| Compound | Case | Functional | Remark | Strain energy with respect to the stress-free structure [meV per formula unit] | Mean in-plane stress σ∥ (tension positive) [GPa] |
|---|---|---|---|---|---|
| TiO2 anatase | epitaxial (101) film, +3% in-plane biaxial strain, C2/m symmetry | PBEsol | not checked against measurements | 50.7 | 7.6 |
| rutile TiO2 with 2 Al for Ti and 1 O vacancy in 16 formula units | lowest arrangement found, (100) film at -2% biaxial strain, space group Cm | LDA | not checked against measurements; the rutile cell can't hold a distortion that may lower it | 23.4 | -6.3 |
| SrTiO3 perovskite | +1% biaxially strained (110) film, Cc structure | r²SCAN+rVV10 | not checked against measurements; its symmetry isn't settled | 11.5 | 3.1 |